First-principles data

crystal, symmetry, case, method, remark, conduction-band effective mass [m₀]
InGa₂N₃, Cm, -1% biaxial strain in the (100) plane, DFT (PBE), -, 0.09
Si₂GeO₆, C2, "+2.25% biaxial strain in the (001) plane, other dimensions held", revPBE+D3(BJ), -, 0.57
h-boron nitride, P6₃/mmc, +1.12% shear strain between [11-20] and [1-100], DFT (PBE), -, 0.52
NaSb, P2₁/c, -1.6% biaxial strain in the (100) plane, r²SCAN+rVV10, -, 0.28
InAl₃N₄, Cm, +0.5% uniaxial strain along [001], PBE+D3(BJ), -, 0.24
Ba₃SnTi₂O₉, Amm2, -, r2SCAN meta-GGA, -, 0.86
B₃N₂P, Cm, -2.4% uniaxial strain along [010], GFN1-xTB (tight binding), doubtful, 2.58
Sc₂InAlO₆, R3, -, DFT (PBEsol), -, 0.50
Sn₃Si₃N₈, P6̄, -, GLLB-SC, -, 0.31
Sr₂BiTaO₆, Pmm2, on the lattice of Ba2BiTaO6, DFT (PBEsol), doubtful, 0.98
BeZnS₂, R3m, +1% biaxial strain in the (0001) plane, DFT-LDA, -, 0.40
NaLaSn2O6, Fm-3m, at 7.5 GPa, r2SCAN meta-GGA, -, 0.26
CdPO₃, R3, "+2.4% uniaxial strain along [0001], other dimensions held", DFT-LDA, doubtful, 0.96
HfSi4C5, P3m1, -, optB88-vdW, -, 0.82
Al₂TaNbO₈, Pnc2, +0.75% biaxial strain in the (100) plane, r2SCAN meta-GGA, doubtful, 1.12
GeHf₂O₆, C222, -, DFT-LDA, -, 0.63